First-principles data

formula  space group  method  result
Mn₆Fe₇ (212̄) surface  P1̄, No. 2  DFT-r2SCAN  γ_surf 2.1 J m⁻²
Tl6MgCl8  Fm-3m  HSEsol  theoretical smallest direct band-gap energy E_g,dir 3.23 eV; bandgap calculated with spin–orbit coupling (SOC) 3.02 eV; D_calc 5.17 g/cm³; ΔE vs. competing phases 15 meV/atom